{"compound": "bazirite (ZrBaSi₃O₉)", "method": "r2SCAN meta-GGA", "remark": "signs depend on the cell's orientation", "second-harmonic generation coefficient d22 [pm/V]": 0.51}
{"compound": "ZrSrSi₂O₇", "space_group": "C2, no. 5", "method": "r2SCAN meta-GGA", "remark": "signs depend on the cell's orientation", "second-harmonic generation coefficient d22 [pm/V]": -1.74, "second-harmonic generation coefficient d14 [pm/V]": -1.46, "second-harmonic generation coefficient d23 [pm/V]": 0.74, "second-harmonic generation coefficient d16 [pm/V]": 0.30}